First-principles data

crystal; symmetry; functional; cell volume per atom [Å³ per atom]
tetragonal CuPtCd4; P4/mmm; HISS; 21.3